Calculated properties

With DFT-PBE, we obtain for the (11-20) surface plane of Al2NP (P3m1) (15.7 Å slab) a mean distance to the nearest neighbour of 2.003 Å, a distance between the film's outermost nuclei of 15.09 Å and a shortest distance between two atoms of 1.819 Å.